DFT results

Crystal & Symmetry & System & Theory & Remark & E$_{surf}$ [J m-2] \\
\hline
MnFe7 & Im-3m & (111) surface & r2SCAN meta-GGA & - & 2.52 \\
SrPd$_{4}$Si (strontium palladium silicide) & Pnma & (001)-oriented surface & r2SCAN meta-GGA & - & 1.10 \\
Ga$_{2}$Al$_{4}$O$_{9}$ (gallium aluminum oxide) & P$\bar{3}$c1 & (11$\bar{2}$3)-oriented surface & r2SCAN meta-GGA & - & 1.93 \\
MnVOF$_{5}$·4H$_{2}$O (001) & P2$_{1}$ & - & r2SCAN+U+rVV10 & - & 0.34 \\
Ca$_{4}$AsCl$_{5}$ (20$\bar{1}$) & C2/m & - & r2SCAN meta-GGA & - & 0.31 \\
Mg$_{2}$Mn$_{3}$O$_{8}$ (magnesium manganese oxide) & P6$_{3}$mc & (10$\bar{1}$2)-oriented surface & r2SCAN+U & may be polar & 1.43 \\
SrAlIO$_{6}$ (0001) & P$\bar{3}$1c & - & r2SCAN meta-GGA & may be polar & 2.29 \\
Mn$_{2}$CoB$_{2}$ (manganese cobalt boride) & P4/mbm & (111)-oriented surface & r2SCAN meta-GGA & - & 2.99 \\
C15 HfW$_{2}$ (100) & - & - & r2SCAN meta-GGA & - & 3.48 \\
(104) CePd2Al2 surface & P4/nmm & - & r2SCAN meta-GGA & - & 1.35 \\
Ca3N2 & Ia-3 & (211) surface & r2SCAN meta-GGA & may be polar & 1.11 \\
Sc3In & Pm-3m & (211) surface & r2SCAN meta-GGA & - & 1.38 \\
Sc4Ir3 & R-3 & (4-3-11) surface & r2SCAN meta-GGA & - & 1.53 \\
calcium nitride bromide (0001) & R$\bar{3}$m & - & r2SCAN+rVV10 & may be polar & 1.55 \\
CdBiP & C2 & (130) surface & r2SCAN+rVV10 & - & 0.56 \\
ScAlTe$_{3}$ (scandium aluminum telluride) & Ama2 & (010)-oriented surface & r2SCAN+rVV10 & - & 0.08 \\
CaAlSiH (01$\bar{1}$2) & P3m1 & - & r2SCAN meta-GGA & may be polar & 0.94 \\
Th$_{3}$AlC$_{3}$ (thorium aluminum carbide) & P4/mmm & (102)-oriented surface & r2SCAN meta-GGA & - & 1.33 \\
CaSbS$_{2}$Br (101) & C2/m & - & r2SCAN+rVV10 & - & 0.31 \\
(001) Ca2AuN surface & Cmcm & - & r2SCAN meta-GGA & - & 0.67 \\
intermetallic Nd$_{11}$Cu$_{4}$In$_{9}$ (120) & Cmmm & - & r2SCAN meta-GGA & - & 1.07 \\
ordered PbTe$_{0.5}$Se$_{0.5}$ (21$\bar{3}$4) & R$\bar{3}$m & - & r2SCAN+rVV10 & - & 0.42 \\
intermetallic Mn$_{2}$FeAl$_{3}$ (102) & P4/mmm & - & r2SCAN meta-GGA & - & 1.74 \\
intermetallic MnGa$_{2}$ (111) & P4/mmm & - & r2SCAN meta-GGA & - & 1.31 \\
Ag3AsSe3 & R3c & (10-11) surface & r2SCAN meta-GGA & - & 0.20 \\
CaCu3Ti4O12 & Im-3 & (100) surface & r2SCAN meta-GGA & may be polar & 1.26 \\
Ba$_{3}$ZnO$_{4}$ (barium zinc oxide) & Pnma & (001)-oriented surface & r2SCAN meta-GGA & - & 0.58 \\
intermetallic Fe$_{2}$Be (312) & I4/mcm & - & r2SCAN meta-GGA & - & 2.64 \\
ordered TeBrCl (01$\bar{1}$) & P1 & - & r2SCAN+rVV10 & may be polar & 0.16 \\
Tl$_{2}$BiSbTe$_{4}$ (0001) & R$\bar{3}$m & - & r2SCAN+rVV10 & - & 0.33 \\
intermetallic KAg$_{9}$Al$_{2}$ (100) & I4$_{1}$/amd & - & r2SCAN meta-GGA & - & 0.80 \\
intermetallic HfCuGa (20$\bar{2}$3) & P6$_{3}$mc & - & r2SCAN meta-GGA & - & 2.07 \\